Simulation summary

titanous chloride [Cmmm, no. 65] by r2SCAN+U+rVV10 → mass density 2.26 g/cc, energy relative to competing phases 218 meV per atom [measured: TiCl3 (hexagonal): density 2.64 g/cm³ (298 K)]
Rh3Sb [Pm-3m] by DFT-r2SCAN → mass density 11.81 g/cc, atomization energy per atom 4.99 eV per atom, DOS(E_F) 0.383 per eV per atom